SrScIr4 (F-43m), on the lattice of SrYIr4 by PBEsol+SOC => density of states within about 0.2 eV of the Fermi level 0.955 states/eV per atom
In₄Au₄BiSb₃ (P-43m) by hybrid DFT (HSE06) => elastic constant C11 91.85 GPa, elastic constant C12 63.82 GPa, elastic constant C44 -10.76 GPa
Li3AgCl4 (R3m) by hybrid DFT (HSE06) => energy of formation -1.62 eV per atom
Sc₂MoAl₂Ga (C2/m) by PET-OMAD-S (machine-learned potential) => bulk modulus 99 GPa
Nb₂AgC (P6₃/mmc) by DFT (PBEsol) => lowest optical phonon at the zone centre (negative if imaginary) 37.47 cm⁻¹
KLi3TiS4 (P-43m) by DFT (PBEsol) => static permittivity 5.6
In3P2As (P63mc) by TM => calculated smallest direct gap 0.473 eV
BeCuAuSiSe₄ (I-4) by PET-OMAD-S (machine-learned potential) (remark: doubtful: the cell and its end members may not have kept one structure) => energy of mixing from BeCu2SiSe4 and BeAu2SiSe4 in the I-42m structure 2.306 meV/atom
SrMgTaPt₂ (I-4m2) by HSE12s => lowest optical phonon at the zone centre (negative if imaginary) 99.11 cm⁻¹
Ti₄AlO₂S (P-6m2) by rSCAN => volume 12.4 Å³ per atom
Al5N2P2Sb (R3m), +2.25% uniaxial strain along [11-20] by PET-OMat-S (machine-learned potential) => lowest optical phonon at the zone centre (negative if imaginary) 54.42 cm⁻¹
Ti₄AlSn (C2/m) by r2SCAN-L (remark: doubtful: it includes the strain energy of another functional's geometry) => energy of formation -0.29 eV per atom